Calculated properties

Formula & Space group & System & Functional & Result \\
\hline
MnP-type WP & - & (001) facet, 6.3 Å film & DFT (PBE) & work function 4.9 eV \\
trigonal ordered W0.5Mo0.5SiC2 & P3m1 & aluminum-on-silicon substitution (Al_Si) (site 1 of 2), 1 in 8 & r2SCAN meta-GGA & density of states within about 0.4 eV of the Fermi level 0.384 states/eV per atom \\